DFT results

Rb3Sc2CrTe6 (C2/m)
functional: r2SCAN+rVV10
volume per atom: 32.6 A^3/atom

tetragonal La2Zn2SbAsO2 (P4mm, no. 99)
functional: r²SCAN
energy separation ΔE to the next valence band: 0.00 eV

tetragonal Sr2Pd5P2 (P4/mmm, no. 123)
functional: r²SCAN
reflectance (λ = 450 nm): 51 %
reflectance (λ = 550 nm): 53 %
reflectance (λ = 633 nm): 56 %
reflectance (λ = 650 nm): 56 %

C20H22N2O (P1)
functional: r2SCAN+rVV10
average Bader charge of C: 0.12 e
average Bader charge of H: 0.06 e
average Bader charge of O: -1.28 e
average Bader charge of N: -1.29 e

orthorhombic Ti2NbSi6 (C222, no. 21)
functional: r²SCAN
bare conduction-electron plasma energy E_p: 4.39 eV
lowest bare plasma energy over all polarisations: 3.97 eV
energy of the lowest-lying plasmon: 19.69 eV
solar absorptance of an opaque sample: 48 %
light transmittance τ_v of a 10 nm layer: 23 %
spectral extent of optical hyperbolicity: 0.00 eV

orthorhombic Y2NiGe6 (Amm2, no. 38)
functional: r²SCAN
4d-projected local density of states at the Fermi level per eV per yttrium atom: 0.30
3d-projected local density of states at the Fermi level per eV per nickel atom: 0.22
4s-projected local density of states at the Fermi level per eV per germanium atom: 0.024
4p-projected local density of states at the Fermi level per eV per germanium atom: 0.16

triclinic TiPN3 (P-1, no. 2)
functional: HSE
calculated electronic band gap: 1.64 eV

CuZnSb2 (P-3m1), 121Sb Mössbauer spectrum
functional: r²SCAN
Sb isomer shift relative to InSb: -2.10 mm/s
electric quadrupole interaction parameter eQV_zz for antimony: -1.99 mm/s
Sb-site V_zz: 4.53 ×10²¹ V/m²
antimony electric field gradient (EFG) asymmetry parameter: 0.00